{"formula": "hafnium rhodium germanide HfRh₆Ge₄", "sg": "P-6m2", "xc": "DFT (r2SCAN)", "bulk elastic modulus [GPa]": 210}
{"formula": "intermetallic PdCu₂AgAu", "sg": "C2/m", "xc": "DFT (r2SCAN)", "cell volume per atom [Å³ per atom]": 14.6}